Simulation summary

| Compound | System | Functional | Remark | Isotropic ²⁷Al HFCC [MHz] | b(²⁷Al) = (A$_{∥}$ − A$_{iso}$)/2 [MHz] |
|---|---|---|---|---|---|
| sapphire (Al$_{2}$O$_{3}$) | hafnium–hafnium defect pair (HfAl–HfAl), charge -1, spin 1/2, about Ci symmetry, nucleus: Al with 6 O at 1.84 to 2.00 Å, 2.91 Å from the atom with the most spin, mean of 2 alike | PBEsol on HSE06 geometries | the isotropic part lacks core polarization | 11.4 | 0.39 |
| AlN | magnesium–gallium defect pair (MgAl–GaAl), charge 0, spin 1/2, about Cs symmetry, nucleus: Al with 4 N at 1.88 to 1.89 Å, 2.89 Å from the atom with the most spin | PBEsol on HSE06 geometries | the isotropic part lacks core polarization | 0.77 | 0.32 |